DFT results

K₂Zn₂STe₂ in C2/m, monoclinic by DFT (PBEsol) => formation enthalpy -0.80 eV per atom